Simulation summary

Nb5Ru3 [P4/mmm], (110) surface, 11.2 Å film by MS-B86bl → density of states N(E) averaged over approximately EF ± 0.2 eV 0.943 states/eV per atom